Calculated properties

| Crystal | Space group | Functional | Remark | ΔEf [eV/atom] |
|---|---|---|---|---|
| WMoIrAl | Pmmm | TM | - | -0.25 |
| Co3InN | Pm-3m | MACE-MPA-0 (machine-learned potential) | - | -0.03 |
| Sn2Si2Ge | Cm | SevenNet-0 (machine-learned potential) | - | 0.10 |
| Zr3RhNi2 | P4/mmm | r2SCAN+rVV10 | - | -0.48 |
| Pb5STe4 | C2/m | GGA-PBEsol | - | -0.40 |
| BaVN3 | Cmcm | r2SCAN meta-GGA | - | -0.99 |
| CaMgLi | I4mm | HSE06 hybrid DFT | - | -0.05 |
| Zr3C2 | R-3m | r2SCAN meta-GGA | - | -0.90 |
| Ru5Ni | P-6m2 | MACE-MPA-0 (machine-learned potential) | - | 0.06 |
| VMoSi2 | Pmm2 | RPA@r2SCAN | doubtful: it includes the strain energy of another functional's geometry | -0.22 |
| YTi2N3 | I4/mmm | r2SCAN+SOC | - | -1.74 |
| In7PAs6 | R3m | r2SCAN meta-GGA | - | -0.39 |